Calculated properties

## In4AlGaP4As2 in C222
LDA results
direction-averaged hole mass m_h (harmonic mean): 0.118 mₑ
G_H: 35.81 GPa
E_Hill: 92.17 GPa
frequency of the highest optical mode at Γ in the computed cell: 390.1 cm^-1

## Ta2SSe3 in Pm, sheet, 1 layer
rev-vdW-DF2 results
remark: doubtful: it includes the strain energy of another functional's geometry
E_f: -0.85 eV/atom